First-principles data

According to r²SCAN+rVV10, C5H3Cl2N [Fmm2] has a formation energy from the elements of -0.10 eV/atom.
At the PBEsol level, Sc2CuIn3 [P3m1] shows a N(E) within ~0.2 eV of EF of 0.284 states/eV per atom, a modulus of rigidity (Hill average) of 43.07 GPa, a Young's modulus E in the Hill approximation of 108.8 GPa, a second-order elastic constant C11 of 144.9 GPa, a second-order elastic constant C12 of 70.36 GPa and a second-order elastic constant C13 of 43.29 GPa.